{"formula": "RuNiCu₅Al intermetallic", "sg": "Pmm2", "case": "at 2 GPa", "xc": "r2SCAN", "volume [Å^3/atom]": 12}
{"formula": "BGeLiS₄", "sg": "I-4", "case": "I-4 order with 78% unlike pairs", "xc": "MS1", "remark": "doubtful: it includes the strain energy of another functional's geometry", "ΔE_f [eV atom⁻¹]": -0.6}
{"formula": "Sr3Pb5O8", "sg": "I4mm", "case": "on the lattice of Ba3Pb5O8", "xc": "DD-r²SCANH", "calculated energy band gap [eV]": 2.9}
{"formula": "Ca2Si3O8", "sg": "C2/m", "case": "-0.5% biaxial strain in the (001) plane", "xc": "PET-OMat-S (machine-learned potential)", "volume [Å^3/atom]": 11}
{"formula": "CdAl₂SnO₆ (cadmium aluminum tin oxide)", "sg": "P-3m1", "case": "-2% biaxial strain in the (0001) plane", "xc": "MACE-MPA-0+D3(BJ) (machine-learned potential)", "ΔE vs. the undeformed cell [meV atom⁻¹]": 6.001, "average in-plane stress (σ_xx + σ_yy)/2 (tensile > 0) [GPa]": -4.568}
{"formula": "Y4AsSb2Se", "sg": "P2/m", "xc": "LDA", "DOS near E_F (about ±0.2 eV) [states/eV per atom]": 0.234}
{"formula": "LuVN2", "sg": "P63/mmc", "xc": "SCAN+rVV10", "ΔE_f [eV atom⁻¹]": -1.6}
{"formula": "Ta2Ni3PdAu2", "sg": "I212121", "xc": "HSE06", "remark": "doubtful: it includes the strain energy of another functional's geometry", "energy difference ΔE with respect to the C222 ordered configuration [meV atom⁻¹]": -24.09}
{"formula": "C12H6Te6", "sg": "C2/c", "xc": "optB86b-vdW", "calculated energy band gap [eV]": 0.8}
{"formula": "I2Br", "sg": "C2", "case": "+0.5% uniaxial strain along [100]", "xc": "r²SCAN+D3(BJ)", "calculated energy band gap [eV]": 1.4}
{"formula": "Li2PbGeS3Se", "sg": "Cmc21", "case": "Cm order with 39% unlike pairs", "xc": "PET-OMat-S (machine-learned potential)", "frequency of the highest optical mode at Γ in the computed cell [cm-1]": 386.4, "energy difference ΔE with respect to the Cm arrangement having 50% dissimilar-atom pairs [meV atom⁻¹]": 1.542}
{"formula": "As₅Ga₆N₂Sb", "sg": "Cm", "xc": "PBEsol", "ΔE_f [eV atom⁻¹]": -0.1}
{"formula": "MgAl₁₀O₁₆ (magnesium aluminum oxide)", "sg": "R3m", "case": "-0.8% uniaxial strain along [1-100]", "xc": "rigid-ion Morse (force field)", "ΔE vs. the undeformed cell [meV atom⁻¹]": 0.502, "applied uniaxial stress (σ > 0 for tension) [GPa]": -2.222}
{"formula": "VHf₂TaSi₄ (vanadium hafnium tantalum silicide)", "sg": "Pmmm", "case": "at 12 GPa", "xc": "r2SCAN", "largest V–ligand distance in the first coordination shell [Å]": 2.490, "(V − V_0)/V_0 [%]": -6.924}
{"formula": "F₃NS", "sg": "Pnma", "xc": "r²SCAN+D3(BJ)", "remark": "doubtful: two programs disagree under rev-vdW-DF2", "volume [Å^3/atom]": 14}
{"formula": "Mo₂Se₄Te₂Zr", "sg": "Cm", "case": "+3% biaxial strain in the (010) plane", "xc": "HSE06", "calculated energy band gap [eV]": 0.0}